{"formula": "coincidence interface of Ru(0001) with N-terminated TiN(111)", "case": "matched at 16:13 surface cells, rotated by 13.9°, TiN strained by 0.3% and 0.3%", "xc": "r²SCAN", "remark": "an idealized interface", "lowest formation energy of an interfacial Ru vacancy (against bulk Ru) [eV]": 0.79, "lowest formation energy of an interfacial Ru interstitial (against bulk Ru) [eV]": 4.86}